Task: estimate the DFT-r2SCAN result for orthorhombic TiCu3Al8 [C222, orthorhombic] (pressure: 6 GPa).
Answer: density of states within about 0.4 eV of the Fermi energy 0.357 states/eV per atom

Q: What does DFT-HSE06 give for CaPtO3 [P63/mmc]?
A: The theoretical band gap is 3.2 eV.

Q: What does WC give for tetragonal Ag3CuAl4Te8 [P-4, tetragonal]?
A: The theoretical direct band gap is 1.192 eV.

Task: estimate the DFT-PBEsol result for trigonal Pt2In3 [P-3m1, trigonal] (uniaxially strained by -3% along [11-20]).
Answer: theoretical band gap 0.0 eV